NbOI$_{2}$-type monolayer NbOI$_{2}$, ε = +4% along the M–O chain direction, halogen-bridged axis held fixed, relaxed from a polar initial structure / r2SCAN+rVV10 (remark: not checked against measurements) / shortest Nb–O interatomic distance for Nb with 6 neighbours 1.78 Å / longest Nb–O contact around Nb in 6-fold coordination 2.27 Å / shortest Nb–I interatomic distance for Nb with 6 neighbours 2.78 Å / longest Nb–I contact around Nb in 6-fold coordination 2.89 Å